- Au2PbS2 in C2/c: optB86b-vdW formation enthalpy -0.24 eV/atom
- Li3Si in C2/m: DFT-PBE formation enthalpy -0.18 eV/atom
- KCaBi in Pnma: DFT-r2SCAN formation enthalpy -0.88 eV/atom
- CuAgF8 in C2/m: DFT-PBE formation enthalpy -0.89 eV/atom
- Lu2Co7 in R-3m: DFT-r2SCAN formation enthalpy -0.14 eV/atom
- NiTmO3 in P21/c: r2SCAN+U formation enthalpy -2.58 eV/atom
- InPdNiY in F-43m: DFT-r2SCAN formation enthalpy -0.59 eV/atom
- AgMg5 in P-6m2: DFT-r2SCAN formation enthalpy -0.03 eV/atom